Simulation summary

Task: estimate the r²SCAN result for an O atom (bonded to 1 Ga and 2 Zn; 3.45 Å from the defect) at an O vacancy holding two H (charge +2; as one H on metal and a hydroxyl; the missing O was bonded to 2 In and 1 Ga; nearest metals Ga at 1.7 Å, In at 2.0 Å, In at 2.3 Å, In at 3.6 Å and Zn at 4.6 Å) in amorphous InGaZnO4 of low density (4.75 g/cm³) (remark: not checked against measurements; a learned potential made the glass; without the cell's charged background, about 0.2 eV higher per unit of positive charge; with the core hole its sign may differ).
Answer: ΔE_B(O 1s, initial state) with respect to the pristine-film O average 0.15 eV and change in the atom's initial-state O 1s binding energy on introducing the defect 0.14 eV